Within r2SCAN+rVV10, Cs4TaIn5P8 (I222, No. 23) is found to have a volume of 30 Å³/atom.
Within HSE06 hybrid DFT, Na3CuMgMo3O12 (Ia-3) is found to have a theoretical least direct gap of 2.56 eV and a theoretical band gap with spin-orbit coupling of 2.53 eV.
Sc7HfV7O28(CO4) (Cm, No. 8) was studied in r2SCAN meta-GGA, where its volume equals 11 Å³/atom.
A substitutional antimony impurity at the hafnium site (SbHf) in MgHfO3 (R3c, No. 161) was studied in the study of a defect in HSE06 (with r2SCAN's lattice and size correction), where its Sb's donor level below the conduction-band bottom, by HSE06 equals 2.70 eV, its defect's acceptor level by HSE06, above the valence-band top equals 4.27 eV and its defect's deepest level by HSE06, from the nearer band edge equals 2.70 eV.
Within r2SCAN meta-GGA, BiCuCl2F2 (C2/c, No. 15) is found to have a formation energy of -1.5 eV/atom.
A hydrogen interstitial defect (H_i) in Pt3Ge2 (Pnma, No. 62) was studied in r2SCAN meta-GGA, where its binding energy of one added H atom equals -0.74 eV, its volume that one added H atom takes up equals 4.6 Å³ and its change of the cell's net moment with one H atom added equals 0.00 μB.
Within r2SCAN meta-GGA, AgMg8Cd7Te16 (Pm) is found to have a formation energy of -0.8 eV/atom.
Within r2SCAN meta-GGA, Ni6GeSi (P4/mmm) is found to have a formation energy of -0.3 eV/atom.
Within r2SCANh, NiTi11O24 (Immm, No. 71) is found to have a magnetic moment of 0.0 μB/atom.
The (10-10) face of Y4GaTe3 (P63/mmc, No. 194) was studied in r2SCAN meta-GGA (remark: on (10−10), with the saddle 0.14 eV below the gas), where its barrier to splitting gaseous NH3 in r2SCAN equals 0.00 eV.
Within r2SCAN+rVV10, AuAl2Te4 (P-3m1, No. 164) is found to have a volume of 30 Å³/atom.
Within r2SCAN+rVV10, the (110) face of AgSi2P3 (Cmc21, No. 36) is found to have a surface energy of 0.7 J/m2.